Computed values

According to DFT-r2SCAN, interstitial As at the Σ7 (321)[-111] symmetric tilt grain boundary in diamond-cubic Si (charge 0, GB area of 1.66 nm² per solute atom) (remark: not checked against measurements) has an E_seg at the most stable segregation site, relative to an interstitial site in bulk Si (negative if bound) of -3.53 eV.